DFT results

Within SevenNet-0 (machine-learned potential), Li3SbO4 in I4/mmm is found to have an elastic constant C44 of 76.09 GPa, a Poisson's ratio (Hill average) of 0.155, a longitudinal speed of sound in a polycrystal of 6.170 km/s, a transverse speed of sound in a polycrystal of 3.943 km/s and an elastic Debye temperature of 606.3 K.
VZnCd2 in P4/mmm was studied in MACE-MPA-0 (machine-learned potential), where its elastic constant C44 equals 45.18 GPa, its highest zone-centre vibration of the computed cell equals 190.7 cm⁻¹, its Poisson's ratio (Hill average) equals 0.304, its longitudinal speed of sound in a polycrystal equals 3.857 km/s, its transverse speed of sound in a polycrystal equals 2.046 km/s and its elastic Debye temperature equals 260.4 K.